First-principles data

Cd substituting for Ga in ScAuGa in P-6m2 (1 in 12) was studied in r2SCAN, where its density of states within about 0.4 eV of the Fermi energy equals 0.441 states/eV per atom. MoTiS₂SeTe in #6 was studied in rVV10, where its density of states within about 0.4 eV of the Fermi energy equals 0.615 states/eV per atom.